Calculated properties

Compound & Symmetry & Method & Optical reflectivity R at 450 nm [%] & Optical reflectivity R at 550 nm [%] & Optical reflectivity R at 633 nm [%] & Optical reflectivity R at 650 nm [%] \\
\hline
Au6In2Si & R-3m, No. 166 & r2SCAN & 65 & 74 & 75 & 75 \\
Ba3Pd2P3 & Cmcm & r²SCAN+rVV10 & 33 & 33 & 32 & 33 \\
ScNiCuSi2 & I-4m2, No. 119 & r2SCAN & 44 & 43 & 45 & 45 \\
chromium dioxide & Pnma, No. 62 & r²SCAN+U & 13 & 9 & 21 & 22 \\
Mg5InSn3 & P63/mcm, No. 193 & r2SCAN & 77 & 78 & 78 & 78 \\
YAgAu4Al2 & R-3m & r2SCAN & 51 & 67 & 74 & 76 \\
BaCa2Al9 & R-3m, No. 166 & r2SCAN & 65 & 64 & 68 & 69 \\
Hf3Ir3GaGe2 & P-62m & r2SCAN & 47 & 47 & 51 & 52 \\
Y2InAlC & P4/mmm, No. 123 & r2SCAN & 56 & 54 & 58 & 57 \\
YAg2Au4Al & R-3m & r2SCAN & 68 & 72 & 70 & 70 \\
Ta5NbW6 & Immm, No. 71 & r2SCAN & 49 & 48 & 54 & 57 \\
LaY2Pd4Ga2 & C2/m, No. 12 & r2SCAN & 39 & 51 & 59 & 60 \\
SbN2Se2 & C2/m, No. 12 & r²SCAN+rVV10 & 31 & 27 & 26 & 27 \\
SrCa2PdPt8 & R-3m, No. 166 & r2SCAN & 54 & 63 & 64 & 64 \\
Sc2InAl2 & Cmmm, No. 65 & r2SCAN & 48 & 52 & 53 & 54 \\
CaRhIrAs2 & I-4m2, No. 119 & r2SCAN & 41 & 43 & 48 & 48 \\